Formula	Symmetry	Theory	Exfoliation energy by the RPA [meV/Å²]
NaPSn	P6_3mc, no. 186	the RPA on parting layers (on PBEsol's orbitals, with r2SCAN+rVV10's spacing and relaxation)	65.2